MACE-MPA-0+D3(BJ) (machine-learned potential) predicts that a neutral P vacancy in In4As3P [P-43m] (32-atom cell, from the pure elements) has a formation energy of 1.63 eV.
r2SCAN gives a (100)-oriented θ-aluminum(III) oxide surface (5.8 Å film) an electron affinity of 2.45 eV. Measurements on Al2O3 (amorphous) find an electron affinity of 3 eV.
r²SCAN+D3(BJ)-ATM predicts that a sheet of Hf3SSe5 [Cm] (2 layers) has an electron affinity of 5.07 eV.
PBEsol gives a (100)-oriented W₅Mo₂ surface [Fmmm] (7.9 Å film) a surface energy of 4.11 J/m².
r²SCAN+D4 gives Bi₂Sb₂STe₂Se₃ [Pm] (remark: doubtful: it includes the strain energy of another functional's geometry) an energy of mixing from Bi2Sb2STe5 and Bi2Sb2SSe5 in the Pm structure of 10.28 meV/atom.
PBE gives rutile iridium(IV) oxide a lattice constant a of 4.540 Å, a lattice constant c of 3.189 Å, a density of 11.33 g/cm³, a mean distance to the nearest neighbour of 1.981 Å and a shortest distance between two atoms of 1.981 Å. Experiment gives it a = 4.499, c = 3.155 Å (rutile) and a density of 11.7 g/cm³ (tetragonal, 298 K).
PBEsol predicts that a (0001)-oriented InGaO₃ surface [R3̄] (9.4 Å film) has an electron affinity of 4.51 eV.
mBJ predicts that ordered Ge₀.₅Si₀.₅O₂ [P2₁] (remark: doubtful) has a hole mass (harmonic mean over directions) of 3.617 m_e.
RPBE gives a (100)-oriented zirconium(IV) silicate surface [I4̄m2] (5.6 Å film) an ionization potential of 5.69 eV.
PBEsol predicts that P(Si) (site 2 of 3) in ordered Ge₀.₂₅Si₀.₇₅ [Pmm2] (under +1% of biaxial strain in the (100) plane ({110} on the underlying cubic axes), 1 in 24) (remark: doubtful) has a substitution energy of 0.28 eV.
r²SCAN+D3(BJ) predicts that a (11-20) film of Al₄P₂S₃ (about 8 Å thick (on the ordered crystal's own axes)) has a theoretical band gap of 0.00 eV.
SevenNet-0 (machine-learned potential) predicts that a neutral Ga interstitial in ScInGaN3 [P3m1] (24-atom cell, from the pure elements) has a formation energy of 3.40 eV.
PBEsol gives a (0001)-oriented bismuth sesquioxide surface [R3̄c] (9.2 Å film) a mean distance to the nearest neighbour of 2.198 Å, a distance between the film's outermost nuclei of 8.431 Å and a shortest distance between two atoms of 2.097 Å.
LDA gives a (112̄0)-oriented WC-type niobium(III) nitride surface [P6̄m2] (10.3 Å film) a density of states within about 0.2 eV of the Fermi level of 0.482 states/eV per atom.
PBE predicts that a sheet of diantimony triselenide has a lattice constant a of 4.036 Å, a lattice constant b of 10.47 Å and a height between the outermost atoms of 5.874 Å.
PBE predicts that neutral V(N) (site 2 of 2) in ordered Ga₀.₅Al₀.₅N [Pmc2₁] (32-atom cell, from the pure elements) has a formation energy of 4.58 eV.